First-principles data

Within r²SCAN, Pt2RhSc4 [No. 166] is found to have a hyperbolic bandwidth of 0.00 eV and an interband ε2 averaged over 800–2500 nm of 30.

As4Pt4Sr3 [No. 71] was studied in r²SCAN, where its hyperbolic bandwidth equals 0.00 eV and its interband ε2 averaged over 800–2500 nm equals 25.

Ge4Y2Zn3 [No. 64] was studied in r²SCAN, where its hyperbolic bandwidth equals 0.00 eV and its interband ε2 averaged over 800–2500 nm equals 41.

Within r²SCAN, Ag4La2Zn3 [No. 69] is found to have a hyperbolic bandwidth of 0.00 eV and an interband ε2 averaged over 800–2500 nm of 43.

Within r²SCAN, Ni2SnY2 [No. 127] is found to have a hyperbolic bandwidth of 0.00 eV and an interband ε2 averaged over 800–2500 nm of 38.

CoMo4Ta5 [No. 123] was studied in r²SCAN, where its hyperbolic bandwidth equals 0.00 eV and its interband ε2 averaged over 800–2500 nm equals 48.

Ag4Ga4Y3 [No. 71] was studied in r²SCAN, where its hyperbolic bandwidth equals 0.00 eV and its interband ε2 averaged over 800–2500 nm equals 35.

Within r²SCAN, Pd7Sb2Te2Zn [No. 139] is found to have a hyperbolic bandwidth of 0.00 eV and an interband ε2 averaged over 800–2500 nm of 42.

GaPdSm [No. 62] was studied in r²SCAN, where its hyperbolic bandwidth equals 0.00 eV and its interband ε2 averaged over 800–2500 nm equals 47.

Within r²SCAN, LaMgSn6 [No. 123] is found to have a hyperbolic bandwidth of 0.00 eV and an interband ε2 averaged over 800–2500 nm of 90.

Within r²SCAN, Ag8Ga6Sn [No. 148] is found to have a hyperbolic bandwidth of 0.00 eV and an interband ε2 averaged over 800–2500 nm of 67.

Within r²SCAN, LaMg3Ir2 [C2/m] is found to have a hyperbolic bandwidth of 0.00 eV and an interband ε2 averaged over 800–2500 nm of 41.

Within r²SCAN, CuGd2Ni2 [No. 71] is found to have a hyperbolic bandwidth of 0.00 eV and an interband ε2 averaged over 800–2500 nm of 33.

Within r²SCAN, GePt4Si3Sr2 [No. 115] is found to have a hyperbolic bandwidth of 0.00 eV and an interband ε2 averaged over 800–2500 nm of 38.

Y2PtGa10 [I4/mmm] was studied in r²SCAN, where its hyperbolic bandwidth equals 0.00 eV and its interband ε2 averaged over 800–2500 nm equals 45.

Ca2MgZn [No. 123] was studied in r²SCAN, where its hyperbolic bandwidth equals 0.00 eV and its interband ε2 averaged over 800–2500 nm equals 17.

Within r²SCAN, Au4Cu2La [No. 139] is found to have a hyperbolic bandwidth of 0.00 eV and an interband ε2 averaged over 800–2500 nm of 40.

La3Rh7Ge2 [R-3m] was studied in r²SCAN, where its hyperbolic bandwidth equals 0.00 eV and its interband ε2 averaged over 800–2500 nm equals 51.

HfMoNb [No. 38] was studied in r²SCAN, where its hyperbolic bandwidth equals 0.00 eV and its interband ε2 averaged over 800–2500 nm equals 53.

Within r²SCAN, Mg3PdZn2 [P4/mmm] is found to have a hyperbolic bandwidth of 0.00 eV and an interband ε2 averaged over 800–2500 nm of 56.

CaHgSn [No. 194] was studied in r²SCAN, where its hyperbolic bandwidth equals 0.00 eV and its interband ε2 averaged over 800–2500 nm equals 30.

Ba2MgZn5 [P1] was studied in r²SCAN, where its hyperbolic bandwidth equals 0.00 eV and its interband ε2 averaged over 800–2500 nm equals 42.

Within r²SCAN, Zr2B [C2/m] is found to have a hyperbolic bandwidth of 0.00 eV and an interband ε2 averaged over 800–2500 nm of 45.

Within r²SCAN, Zn3Ga3Al [R-3] is found to have a hyperbolic bandwidth of 0.00 eV and an interband ε2 averaged over 800–2500 nm of 78.